{"compound": "orthorhombic CrWN2", "space_group": "Pmm2", "method": "RPA@r2SCAN", "formation energy per atom [eV atom⁻¹]": -0.33}
{"compound": "rhombohedral CsRbSn2O3", "space_group": "R-3m", "method": "DFT-r2SCAN", "formation energy per atom [eV atom⁻¹]": -1.57}
{"compound": "W2RuCu", "space_group": "Cmmm", "method": "DFT-HSE06", "formation energy per atom [eV atom⁻¹]": 0.26}
{"compound": "Li2ZnGeTe4", "space_group": "I-4", "method": "BLYP", "formation energy per atom [eV atom⁻¹]": -0.62}
{"compound": "tetragonal Pb4PBiO", "space_group": "I4mm", "method": "DFT-r2SCAN", "formation energy per atom [eV atom⁻¹]": -0.19}
{"compound": "orthorhombic ordered Mg0.5Cd0.5S", "space_group": "Pmmn", "method": "DFT-PBEsol", "formation energy per atom [eV atom⁻¹]": -1.01}
{"compound": "Hf3S2Se3Te", "space_group": "Cm", "method": "DFT (LDA)", "remark": "doubtful: it includes the strain energy of another functional's geometry", "formation energy per atom [eV atom⁻¹]": -1.24}
{"compound": "cubic FePdRhGe", "space_group": "F-43m", "method": "DFT-r2SCAN", "formation energy per atom [eV atom⁻¹]": -0.25}
{"compound": "tetragonal La6Zn4AlSn", "space_group": "I4/mmm", "method": "r2SCAN+SOC", "formation energy per atom [eV atom⁻¹]": -0.42}
{"compound": "rhombohedral ordered Sr0.5Ca0.5O", "space_group": "R-3m", "method": "DFT (LDA)", "formation energy per atom [eV atom⁻¹]": -3.20}
{"compound": "tetragonal Ag2HgSe4", "space_group": "I41/a", "method": "DFT-r2SCAN", "formation energy per atom [eV atom⁻¹]": -0.03}
{"compound": "tetragonal AgCu2AsS4", "space_group": "I-42m", "method": "MACE-MPA-0 (machine-learned potential)", "formation energy per atom [eV atom⁻¹]": -0.17}